{"formula": "gas-phase ion-pair formation e⁻ + nOctSH → CH3CH2CH2CH2CH2CH2CH2CH2⁺ (rearranged) + SH⁻ + e⁻", "case": "parent molecule: 1-octanethiol", "xc": "B2GP-PLYP-D3(BJ)//ωB97X-D3(BJ)", "remark": "not checked against measurements", "thermochemical threshold Eth(0 K) [eV]": 7.68}
{"formula": "gas-phase dissociative ionization e⁻ + YH(vinyl)2 → Y(vinyl)2 + H⁺ + 2 e⁻", "xc": "r²SCAN-D4//ωB97X-D3(BJ)", "remark": "not checked against measurements", "thermochemical threshold Eth(0 K) [eV]": 16.62}